DFT results

crystal & space group & system & functional & result \\
\hline
AuAg & No. 166 & - & PET-OMAD-S (machine-learned potential) & volume 17 Å³/atom \\
LaAlPAs & Pmm2 & on the lattice of InAlPAs & LAK & calculated electronic band gap 0.5 eV \\
ZrReSe$_4$ & - & two-dimensional (2D) nanosheet, cell parameters taken from MoReSe$_4$ & MS2 & work function φ 5.4 eV \\
Ti$_3$VSi$_4$ & No. 6 & P = 20 GPa & PBEsol & electronic DOS in a window of about ±0.2 eV centered on the Fermi energy 0.475 states/eV per atom \\
HfCo6Ge3Si3 & P-6m2 & - & PBEsol & electronic DOS in a window of about ±0.4 eV centered on the Fermi energy 0.656 states/eV per atom \\
ordered W$_{0.5}$Mo$_{0.5}$S$_2$ & No. 160 & - & r2SCAN+rVV10 & effective mass of electrons 0.60 m₀ \\
NaSrP & No. 189 & biaxially strained by +1% in the (0001) plane, cell otherwise fixed & PBE & strain energy per atom 1.161 meV per atom; average in-plane stress (tensile positive) 0.869 GPa \\
ScYN$_2$ & No. 123 & - & PET-MAD-S 1.6 (machine-learned potential) & lowest optical phonon frequency at Γ (imaginary shown as negative) 36.77 1/cm \\